Simulation summary

## SiH₃OCH(CH₂N(CH₃)₂)(CH₃)* dissociation to SiH₃* + dmap* over NiSi(111) (Ni/Si termination), dmap: 1-dimethylamino-2-propoxide
r2SCAN+rVV10//rev-vdW-DF2 results
remark: the same calculation in rev-vdW-DF2 missed its lab check; the path may rise further; it probably has a faster way to split; only an estimate, as no saddle converged
transition-state energy relative to the adsorbed reactant: 0.41 eV
apparent activation barrier, referenced to the gas-phase reactant: -0.88 eV

## the reaction SiH2I* → SiH2* + I* on Si-terminated hexagonal MoSi2(10-11)
RPBE//rev-vdW-DF2 results
remark: the surface itself rearranges
transition-state energy relative to the adsorbed reactant: 0.08 eV

## reaction Ru(dmbd)* → Ru* + dmbd* on Ru(10-11), dmbd: 2,3-dimethylbutadiene
RPBE//rev-vdW-DF2 results
remark: an earlier saddle may be higher
transition-state energy relative to the adsorbed reactant: 0.60 eV

## surface reaction CCCCC_ads → CCC_ads + C2_ads on TaSi₂(10-12), Si termination
RPBE//rev-vdW-DF2 results
remark: the surface itself rearranges
transition-state energy relative to the adsorbed reactant: 0.98 eV

## dissociation of adsorbed H₂O₂ into adsorbed OOH and H on Ir(111)
r2SCAN+rVV10//rev-vdW-DF2 results
remark: the same calculation in rev-vdW-DF2 missed its lab check; further bonds break past the saddle
transition-state energy relative to the adsorbed reactant: 0.63 eV
apparent activation barrier, referenced to the gas-phase reactant: -0.22 eV

## MoO(NH₃)(OH)* dissociation to MoO(NH₂)(OH)* and H* on the Mo/N termination of β-Mo₂N(001)
rev-vdW-DF2 results
remark: this method missed its lab check; the barrier may be too low, as DFT didn't follow the whole path
transition-state energy relative to the adsorbed reactant: 1.11 eV

## SiHCl₂(a) → SiCl₂(a) + H(a) on the Si-terminated (111) face of TiSi₂, Strukturbericht C54
rev-vdW-DF2 results
remark: this method missed its lab check
transition-state energy relative to the adsorbed reactant: 0.32 eV

## dissociation of adsorbed Mo(PF)F into adsorbed Mo(PF) and F on Mo(110)
RPBE//rev-vdW-DF2 results
transition-state energy relative to the adsorbed reactant: 0.63 eV

## bond scission in Ta(HCl)(NH)* to give Ta(NH)* and HCl* on the N-terminated ε-TaN(10-11) slab
RPBE//rev-vdW-DF2 results
remark: a lower path, on which other bonds change too, may exist; a reactant or product has no intact minimum; further bonds break past the saddle
transition-state energy relative to the adsorbed reactant: 0.44 eV

## surface reaction Al(CH₃)₂Cl₂_ads → Al(CH₃)Cl₂_ads + CH₃_ads on RuAl(100), Al termination
rev-vdW-DF2 results
remark: this method missed its lab check
transition-state energy relative to the adsorbed reactant: 0.39 eV

## CF₃C(O)CC(CF₃)O(a) → CF₂C(O)CC(CF₃)O(a) + F(a) on the Al-terminated (001) face of θ-CuAl₂
rev-vdW-DF2 results
remark: this method missed its lab check
transition-state energy relative to the adsorbed reactant: 0.03 eV

## surface reaction Ta(C₂H₄)Cl₄_ads → TaCl₄_ads + C₂H₄_ads on Al₃Ta(110), Al termination
optB88-vdW//rev-vdW-DF2 results
remark: the same calculation in rev-vdW-DF2 missed its lab check
transition-state energy relative to the adsorbed reactant: 0.68 eV